Calculated properties

At the r2SCAN+rVV10 level, wurtzite Al0.67Sc0.33N alloyed with Ca at 8.33% of the metal sites and O at 8.33% of the non-metal sites (cell and ions relaxed to zero stress, single Al28Sc16Ca4N44O4 SQS cell) shows a mean Born effective charge of aluminum at right angles to the c axis of 2.64 e, a mean Z*∥(Al), parallel to c of 2.72 e, a mean Born effective charge of scandium at right angles to the c axis of 3.01 e, a mean Z*∥(Sc), parallel to c of 3.21 e, a mean Born effective charge of calcium at right angles to the c axis of 2.29 e and a mean Z*∥(Ca), parallel to c of 2.38 e.

At the r2SCAN+rVV10 level, wurtzite AlN doped with Hf (6.25% of cation sites), charge-compensated by cation vacancies (2.08% of cation sites) ((0001) film, +3% biaxial strain, one Al44Hf3N48 SQS) shows a mean Born effective charge of aluminum at right angles to the c axis of 2.57 e, a mean Z*∥(Al), parallel to c of 2.76 e, a mean Born effective charge of hafnium at right angles to the c axis of 3.43 e, a mean Z*∥(Hf), parallel to c of 4.16 e, a mean Born effective charge of nitrogen at right angles to the c axis of -2.57 e and a mean Z*∥(N), parallel to c of -2.79 e.

According to r2SCAN+rVV10, wurtzite Al0.83Sc0.17N with Ga on 33.3% of the cation sites (stress-free, one quasi-random Al24Ga16Sc8N48 cell) has a mean Born effective charge of aluminum at right angles to the c axis of 2.60 e, a mean Z*∥(Al), parallel to c of 2.72 e, a mean Born effective charge of gallium at right angles to the c axis of 2.62 e, a mean Z*∥(Ga), parallel to c of 2.74 e, a mean Born effective charge of scandium at right angles to the c axis of 3.01 e and a mean Z*∥(Sc), parallel to c of 3.24 e.

According to r2SCAN+rVV10, monoclinic P21/c Hf0.5Zr0.5O2 with 6.25% cation-site Al doping and 1.56% of O sites vacant for charge compensation (lattice-matched to the polar phase's (001) plane under +2% biaxial strain, own minimum-energy orientation, cation disorder from a single Hf15Zr15Al2O63 SQS) has a mean Born charge of aluminum of 3.33 e, a mean Born charge of hafnium of 5.11 e, a mean Born charge of zirconium of 5.20 e and a mean Born charge of oxygen of -2.56 e.